First-principles data

When BH3 on (CH3)3CN/Mo(321) at a precoverage of 3.0 (CH3)3CN/nm² (lateral cell area: 1.67 nm²) is calculated with optB88-vdW//rev-vdW-DF2 (remark: the same calculation in rev-vdW-DF2 missed its lab check on clean surfaces; the layer rearranges into a lower form than its reference; the search may have missed a lower arrangement of the layer), the adsorption energy (negative if bound) is -2.88 eV.
We ran DFT (r2SCAN) on manganese in an interstitial position in ordered Ga0.125Al0.875N (#8) (atomically ordered alloy) and found that its distance from the Mn atom to its nearest neighbour, N (charge +4) is 1.83 Å, its distance from the Mn atom to its nearest neighbour, N (charge +3) is 1.98 Å, its distance from the Mn atom to its nearest neighbour, N (charge +1) is 2.13 Å, its distance from the Mn atom to its nearest neighbour, N (charge 0) is 1.89 Å and its distance from the Mn atom to its nearest neighbour, N (charge -2) is 1.88 Å.
When fluorine in an interstitial position in VC (#225) (F pushes one C aside and takes its lattice position, HF/H2 atmosphere at 1 bar of each gas, barring compound formation) is calculated with r2SCAN+rVV10 on rescaled r2SCAN geometries (remark: not checked against measurements; run without spin, though r2SCAN would give the crystal moments), the log10 of the solubility in F atoms per host atom (100 °C) is -39.9, the log10 of the solubility in F atoms per host atom (400 °C) is -23.8 and the log10 of the solubility in F atoms per host atom (800 °C) is -16.3.
When an O atom (bonded to 3 In and 1 Ga; to 3 In without the defect; 3.44 Å from the defect) at an O vacancy (charge 0; the missing O was bonded to 2 In and 2 Ga; nearest metals In at 1.7 Å, Ga at 1.7 Å, In at 2.1 Å, Ga at 2.9 Å and Ga at 3.6 Å) in In-Ga-O in the amorphous phase (In:Ga at. ratio 2:1) is calculated with HSE06 on r2SCAN geometries (remark: such values missed their lab check; a learned potential made the glass; includes a lasting rearrangement of the glass), the quadrupole coupling C_Q of ¹⁷O is 3.98 MHz.
When a C atom (bonded to 3 H, and to Al of the surface) of intact adsorbed GaMe3 on bare amorphous Al2O3 (coverage 0.90 per nm²) is calculated with PBEsol ΔSCF on r2SCAN+rVV10 geometries (remark: its lab check passed, but had no case like this; one small patch, and a learned potential made the glass; partly dissociated, with a bond stretched by over 18%; at best metastable, as a reacted form is lower), the core-level C 1s binding energy (from the vacuum level of the adsorbate-free surface, calibrated to one measured line) is 289.74 eV.
When an ordered monolayer of the phosphonic acid C10H6F17O3P (R-PO(OH)2 → RPO3H* + H*, R = 1H,1H,2H,2H-perfluorodecyl, H* on a surface anion) on bare tetragonal SrTiO3(001), SrO-ended (molecules packed at 2.2 per nm², 2 to a cell) is calculated with optB88-vdW on rev-vdW-DF2 geometries (remark: this kind of calculation missed its lab check; such changes were mostly too negative; protons moved, so the layer isn't quite the equation's product; includes a rearrangement of the surface), the change in work function on coating (the step in the vacuum level, with no band bending) is 2.42 eV.
We ran DFT (r2SCAN) on TiB2 (P6/mmm) (AlB2-type structure, in tension along [2-1-10], other stresses relaxed) (remark: not checked against measurements; approximate; only a few wavevectors were tested) and found that its true stress at the first instability (an elastic one) is 68.9 GPa and its engineering tensile strain at the first instability is 17.7 %.
We ran r2SCAN ΔSCF on r2SCAN+rVV10 geometries on a C atom (in C8H13Pt; bonded to H, 2 C and Pt) of reacted Pt(MeCp)Me3 (split into C8H13Pt (on Ge and Si) and CH3 (on Si)) on clean, dimerized Si0.5Ge0.5(100) with p(2x2) dimer buckling (θ = 0.82 nm⁻²) (remark: not checked against measurements; one random arrangement of the alloy; other products may be lower) and found that its initial-state part of the C 1s shift (relative to C bonded to H, 2 C and Pt in gaseous Pt(MeCp)Me3, C-C 1.43 Å, C-Pt 2.33 Å) is 0.98 eV.